Computed values

bare monoclinic HfO2(-111), F atom (in F5W; bonded to W; 1.9 Å above the adsorbate-free surface's top heavy atom; one of 2 alike) of the adsorbed product of the step WF6 → WF5* + F*, coverage 0.76 per nm²; PBEsol ΔSCF on r²SCAN+rVV10 geometries (remark: its lab check passed, but had no case like this; the product may have lower forms; less sure, as electrons probably drifted into a level that the hole pulls down); BE(F 1s) relative to E_vac of the surface prior to adsorption (single-line experimental calibration): 690.54 eV
ordered Hf₀.₅Zr₀.₅O₂ (No. 7), W-for-Hf substitution, polar orthorhombic phase, Hf and Zr in alternate (001) planes, charge +1, spin 1/2, about C1 symmetry, nucleus: O with 1 W at 2.06 Å, 2 Zr at 2.17 to 2.32 Å and 1 Hf at 2.28 Å, 2.06 Å from the atom with the most spin; HSE06 hybrid DFT; ¹⁷O HFC principal value Aii (lowest in magnitude): 4.81 MHz; principal component of A(¹⁷O) with the second-largest magnitude: 6.24 MHz; ¹⁷O principal hyperfine coupling constant (largest in magnitude): -9.20 MHz; A_iso^core(¹⁷O): 2.20 MHz
second transition state in the aqueous cleavage of the B-O bond of BF2-OSi(OH)3 (a cluster model of borosilicate glass) by two HF, 3 further explicit waters, etchant at 1 mol/L, its parts already together, associative path; at this point: 2 H transfers; ωB97M-V/SMD//B3LYP-D4; Wiberg bond index of the B–O bond to the leaving group: 0.65; intrinsic atomic orbital (IAO) charge on the B center: 1.09 e; q_IAO(leaving O): -0.81 e
amorphous InGaZnO4 of low density (5.24 g/cm³), hydroxyl's H at interstitial H (charge -1; with two electrons trapped on metals); HSE06 on r²SCAN geometries (remark: such values missed their lab check, which had only other elements; a learned potential made the glass; some sites may ionize in a larger cell; some sites aren't minima in HSE06; most sites include a lasting rearrangement of the glass; most sites are probably less stable than at charge +1); average absolute value of C_Q(²H) across 34 sites: 0.267 MHz; unsigned quadrupolar coupling C_Q of the ²H nucleus, lowest value among 34 sites: 0.168 MHz; largest absolute ²H quadrupole coupling constant C_Q among 34 sites: 0.319 MHz; standard deviation (1σ) of the magnitude of the ²H quadrupolar coupling constant C_Q over 34 sites: 0.042 MHz
ZnSe, Se antisite on the Zn site, net magnetization 0 μB (q = +2), 1 μB (q = +1); HISS (remark: this method missed its lab check); (+1/+2) level relative to the valence band maximum: 0.29 eV; (+1/+2) level's depth below the conduction band minimum: 2.57 eV
Mo(110)-(2×1)-O, 0.5 ML O in threefold hollow sites, one impact of a neutral 35 eV Ar atom, incident along the normal, aimed at a point 0.1 Å from the middle of the widest gap between the top atoms, on a line that passes 1.57 Å from Mo 0.1 Å below the top and 1.60 Å from Mo 0.1 Å below the top, slab at 0 K, depth below the host's uppermost atom (above it counts as negative); r²SCAN molecular dynamics (remark: one trajectory, not a mean); E_kin,slab(t = 1 fs): 0.00 eV; E_kin,slab(t = 6 fs): 0.00 eV; E_kin,slab(t = 11 fs): 0.00 eV; E_kin,slab(t = 16 fs): 0.01 eV; E_kin,slab(t = 21.1 fs): 0.10 eV; E_kin,slab(t = 27.8 fs): 1.70 eV
amorphous In-Ga-Zn oxide (In:Ga:Zn = 2:1:3), O atom (neighbours Zn at 1.95 Å (which has 4 O), Zn at 1.99 Å (4 O), Zn at 2.08 Å (4 O), In at 2.27 Å (6 O)), defect-free, quenched sample 1, 1 eV broadening, energy scale calibrated to ZnO's measured peak; r²SCAN with a full core hole (remark: not checked against measurements; a learned potential made the glass); O K-edge XANES peak height (absolute cross section, peak 1 of 3): 1.15 Mb; O K-edge absorption cross section at the 2nd of 3 peaks: 0.85 Mb; photoabsorption cross-section σ at the 3rd of 3 O K-edge peaks: 0.49 Mb
bare TiN(100), reaction SiH3* → SiH2* + H* (further dissociation; following SiH3(NiPr2) → SiH3* + NiPr2*; the grafted Si is bonded to no atom of the surface), 1.16 nm² cell; r²SCAN+rVV10; Bader atomic charge Q(Ti) of the reacting atom in the transition-state structure: 1.84 e; Bader atomic charge Q(Si) of the reacting atom in the transition-state structure: 1.53 e; Bader atomic charge Q(H) of the reacting atom in the transition-state structure: -0.51 e
cubic diamond (C), Be at a substitutional site, defect charge +1, spin moment 3 μB, concentration 1·10²⁰ cm⁻³, neglecting scattering by free electrons and holes; HSE06 (partly with r²SCAN force constants) + T-matrix and Boltzmann transport (remark: the same calculation in r2SCAN missed its lab check on dopants that give free carriers; leaves out scattering by the defect's spin or reorientation; from a small supercell, whose images affect the defect strongly); LTC at 300 K with a 20 nm boundary MFP: 64.8 W/(m·K); LTC at 300 K with a 100 nm boundary MFP: 185 W/(m·K); LTC at 300 K with a 1000 nm boundary MFP: 451 W/(m·K)
amorphous HfO2 on monolayer WS2, O vacancy (charge +2; 1.1 Å into the amorphous HfO2 from the interface; nearest its centre are O at 1.1 Å, Hf at 1.9 Å and Hf at 2.5 Å) in a stack; PBEsol on HSE06+D3(BJ) geometries (remark: atoms' shifts narrowly missed their lab check; one small model of the interface; atoms move off their sites; the defect has rebonded away from its first site); defect-induced Hf 4f core-level binding-energy shift without final-state effects, for an individual atom 3.0 Å from the defect centre: 0.62 eV; defect-induced O 1s core-level binding energy shift (initial-state approximation, single atom at 3.2 Å from the defect centre, lower-valued of 2 groups there): 0.39 eV; defect-induced O 1s XPS binding energy shift in the initial-state approximation for the one atom of the higher-valued of 2 types located 3.2 Å from the center of the defect: 0.60 eV; defect-induced O 1s core-level binding-energy shift without final-state effects, for an individual atom 3.3 Å from the defect centre: 0.29 eV; defect-induced S 2p core-level binding energy shift (initial-state approximation, single atom at 3.4 Å from the defect centre, lower-valued of 2 groups there): 0.24 eV; defect-induced S 2p XPS binding energy shift in the initial-state approximation for the one atom of the higher-valued of 2 types located 3.4 Å from the center of the defect: 0.30 eV
3C-SiC (No. 216), Au-for-Si substitution, 3C polytype, charge -1, spin 1, about C3v symmetry, nucleus: C with 4 Si at 1.87 to 1.90 Å, 4.78 Å from the atom with the most spin, mean of 6 alike; PBEsol on HSE06 geometries (remark: the ground state is unsure); carbon-13 contact hyperfine coupling: 9.07 MHz; b(¹³C) (where A∥ = a + 2b): 1.86 MHz; spin density integrated over the atom's Voronoi cell: 0.035 electrons
Bi/Na-substituted SrHfO₃ in the perovskite structure (1 Sr-site Bi and 1 Sr-site Na per 8 f.u.), zero-stress geometry in P1, lowest-energy atomic arrangement found, axes chosen so that apc ≤ bpc ≤ cpc; PBEsol on r²SCAN+rVV10 geometries (remark: not checked against measurements; functionals give different space groups); mean Z*aa(O): -2.79 e; mean Born charge of oxygen in the b direction: -2.73 e; site-averaged BEC of O along c: -2.73 e